[LDA] LuBrI2 (P21/m): calculated Eg (direct) = 2.379 eV
[DD-r²SCANH] CsNbBr6 (R-3m): calculated Eg (direct) = 3.326 eV
[HSE06] K2Li2TiSe4 (C222): calculated Eg (direct) = 2.703 eV
[DD-r²SCANH] Al2WO6 (P-31m), (0001) biaxial strain, ε = -2.4%: calculated Eg (direct) = 5.103 eV